First-principles data

Crystal	Space group	Method	Cell volume per atom [Å3/atom]
ordered Mg0.75Cd0.25S	P-43m	SevenNet-l3i5 (machine-learned potential)	23.8
Hf5C2N3	R-3m	vdW-DF-C09	11.8